Task: estimate the scalar-relativistic LDA result for an isolated pair of neutral Mo and Pt atoms (lowest electronic state found, head-on collision, by centre-of-mass energy) (remark: not checked against measurements; lacks spin-orbit coupling, which matters here).
Answer: distance of closest approach (at 1 eV) 1.735 Å, distance of closest approach (at 3 eV) 1.686 Å, distance of closest approach (at 10 eV) 1.569 Å, distance of closest approach (at 30 eV) 1.402 Å and distance of closest approach (at 100 eV) 1.175 Å

Q: What does rev-vdW-DF2 with HSE06 band edges give for a Nb substitutional on Hf in t-HfO2 (μi = μi(pure element) for every species) (remark: not checked against measurements)?
A: The formation energy with Fermi level in mid gap is 2.33 eV and the most stable charge with Fermi level in mid gap is 1 e.

Task: estimate the r²SCAN+rVV10 result for initially clean monoclinic ZrO2(-111) with 10.5 HBr per nm² adsorbed (surface unit cell of 1.33 nm²) (remark: a rebuilt layer, which a real surface needn't reach).
Answer: mean Bader charge (added H bonded to 1 O) 0.62 e and mean H-O bond length (added H bonded to 1 O) 0.978 Å

Q: What does DD-r²SCAN give for a Re substitutional on Ga in GaInO4Zn in P2/m (chemically ordered cations, lowest-energy relaxed structure in each charge state) (remark: not checked against measurements)?
A: The lowest principal value of the elastic dipole (positive if it expands the crystal) (charge +4, Fermi level at the valence band top) is 14.1 eV, the middle principal value of the elastic dipole (positive if it expands the crystal) (charge +4, Fermi level at the valence band top) is 21.4 eV and the highest principal value of the elastic dipole (positive if it expands the crystal) (charge +4, Fermi level at the valence band top) is 34.5 eV.

Q: What does transition-state theory on optB88-vdW//r²SCAN+rVV10 give for the reaction Si(nBu)(OH)3 → C4H11O3Si* + H* (by O-H scission, opening one of the surface's Si-O bonds; Si(nBu)(OH)3 = butyltrihydroxysilane) on methylated amorphous SiO2 as a model for SiOCH, with 2.8 Si–CH3 nm⁻² and 1.4 OH nm⁻² (supercell area 1.45 nm², p_gas = 10 Pa) (remark: r2SCAN+rVV10 missed its lab check on sticking probabilities; one patch of a glass that a learned potential made; the product can fall back, so it assumes a further step that takes 1 s; the slab may have a lower form)?
A: The log10 of the net rate per site in s⁻¹, ignoring competing reactions (150 °C) is 0.9, the log10 of the net rate per site in s⁻¹, ignoring competing reactions (250 °C) is -1.4, the log10 of the net rate per site in s⁻¹, ignoring competing reactions (350 °C) is -3.7 and the log10 of the net rate per site in s⁻¹, ignoring competing reactions (450 °C) is -5.3.

Task: estimate the scalar-relativistic Hartree-Fock result for the Al + Hf system (two neutral atoms in free space) (ΔE = E_pair − ΣE_atom, lowest electronic state identified) (remark: not checked against measurements; lacks spin-orbit coupling, which matters here).
Answer: interaction energy (1.5 Å apart) 16.43 eV, interaction energy (1.6 Å apart) 11.53 eV, interaction energy (1.8 Å apart) 5.846 eV, interaction energy (2 Å apart) 2.506 eV, interaction energy (2.2 Å apart) 0.674 eV and interaction energy (2.4 Å apart) -0.339 eV

Task: estimate the r²SCAN ΔSCF on r²SCAN+rVV10 geometries result for an N atom (bonded to 2 H and C) of intact adsorbed aniline on clean, distorted cubic TaN(100) surface (surface concentration Γ = 0.65 nm⁻²) (remark: not checked against measurements; the thin slab distorts; the surface is metastable, as it has a lower form; the slab is probably too thin, so it may be 0.4 eV off).
Answer: core-level N 1s binding-energy shift (relative to N bonded to 2 H and C in gaseous aniline, after adding the adsorbate-free surface's work function) -1.68 eV, initial-state part of the N 1s shift (relative to N bonded to 2 H and C in gaseous aniline, after adding the adsorbate-free surface's work function) 0.78 eV and final-state (screening) part of the N 1s shift (relative to N bonded to 2 H and C in gaseous aniline, after adding the adsorbate-free surface's work function) -2.46 eV

Task: estimate the LAK on r²SCAN geometries result for an O atom (bonded to 3 In; to 4 In without the defect; 2.55 Å from the defect) at interstitial H (charge +1; as a hydroxyl; nearest metals In at 2.5 Å, In at 2.6 Å, In at 2.7 Å, In at 2.9 Å and In at 3.1 Å) in a-InGaZnO (In:Ga:Zn = 10:1:1) (remark: such values missed their lab check; a learned potential made the glass; includes a lasting rearrangement of the glass).
Answer: quadrupole coupling C_Q of ¹⁷O 3.75 MHz

Q: What does r²SCAN+rVV10 give for single W atom on freestanding 1H-MoS2 monolayer with two adjacent S vacancies in the top S layer (remark: not checked against measurements; from below, a trap on the path costs more to leave; assumes that the spin changes freely; leaving the opening costs more)?
A: The barrier to pass through the sheet from where it lands (from above) is 2.90 eV and the barrier to pass through the sheet from where it lands (from below) is 0.05 eV.

Q: What does DFT-HSE06 give for Si on C's site near the interface of SiO2 on the polar faces of 4H-SiC (0.4 Å into the 4H-SiC from interface 2, the C face, (000-1), of 4H-SiC against SiO2, at a site bonded to 4 Si) (remark: one site in one model; one charge is only metastable; includes a wider rearrangement of the stack; not converged with the cell's size; this method missed its lab check)?
A: The transition level above valence band of 4H-SiC (0/-2) is 3.75 eV, the transition level below conduction band of 4H-SiC (0/-2) is -0.61 eV, the transition level above valence band of amorphous SiO2 (0/-2) is 6.10 eV and the transition level below conduction band of amorphous SiO2 (0/-2) is 1.38 eV.

Task: estimate the r²SCAN ΔSCF on r²SCAN+rVV10 geometries result for a surface Mo atom (bonded to H and 10 Mo; level with the adsorbate-free surface's top heavy atom; one of 4 alike) beside reacted C2H4 (split into C2H2 (on Mo) and 2 × H (on Mo)) on bare Mo(110) (coverage 0.89 per nm²) (remark: other products may be lower).
Answer: core-level Mo 3d5/2 binding energy (from the Fermi level, calibrated to one measured line) 227.72 eV, core-level Mo 3d5/2 binding-energy shift (relative to the substrate's own line) -0.18 eV, initial-state part of the Mo 3d5/2 shift (relative to the substrate's own line) -0.03 eV and final-state (screening) part of the Mo 3d5/2 shift (relative to the substrate's own line) -0.15 eV

Q: What does LAK give for O interstitial in a TiN(001)/monoclinic HfO2(010)/TiN(001) stack (in the electrode, 2.3 Å from interface 1, 9.4×10¹³ cm⁻²) (remark: one site in one model; the defect moves or rebonds away from this site; not checked against measurements)?
A: The formation energy at the electrode's Fermi level (against O2 molecules) is 0.26 eV.

Q: What does DFT-r2SCAN give for a free-standing 3.05 nm thick (110) film of Nb in Im-3m (13 monolayers)?
A: The density of states at the Fermi level is 1.40 states/(eV atom).

Task: estimate the r²SCAN+rVV10 result for H2O2 adsorbed on Si(100)-(2×1) with one OH and one H per dimer, all OH on the same side of the row (0.85 intact molecules per nm²) (remark: at best metastable, as a reacted form is lower in r2SCAN+rVV10).
Answer: net Bader charge on the adsorbate -0.04 e and vacuum level shift on adsorption 0.11 eV

Q: What does DFT-r2SCAN give for diffusion of interstitial Ca in GaN (path: the lowest for long-range travel within one plane, charge +2) (remark: not checked against measurements)?
A: The migration barrier at a hydrostatic volume change of -1.5% is 1.319 eV, the migration barrier at a hydrostatic volume change of +1.5% is 1.256 eV, the migration barrier at -2% biaxial strain in the (001) plane is 0.807 eV, the migration barrier at +2% biaxial strain in the (001) plane is 1.704 eV, the migration barrier at -1% strain under uniaxial stress along [100] in the most favourable orientation is 1.207 eV and the migration barrier at +1% strain under uniaxial stress along [100] in the most favourable orientation is 1.358 eV.

Task: estimate the DFT (LDA) result for polar o-HfO2 with 6.25% of the cations replaced by Ti (at zero stress, single quasirandom Hf30Ti2O64 supercell without domain walls, tensor axes: 1 long axis, 3 along P (P = 0 in fluorite)) (remark: not checked against measurements).
Answer: piezoelectric constant d33 -2.4 pm/V, piezoelectric constant d31 -2.3 pm/V, piezoelectric constant d32 -2.0 pm/V, piezoelectric constant d15 -2.6 pm/V, piezoelectric constant d24 8.1 pm/V and piezoelectric constant d33,f of a clamped film (along c) -3.79 pm/V